DFT results

Q: What does DFT-PBE give for CuNpOP in P4/nmm?
A: The computed E_gap is 0.00 eV.

Task: estimate the DFT-r2SCAN result for WFeP2 in P63/mmc.
Answer: ρ_calc 9.32 g/cc, energy relative to the most stable decomposition products 25 meV per atom, cohesive energy of the solid 5.26 eV/atom and density of states at the Fermi level 0.33 per eV per atom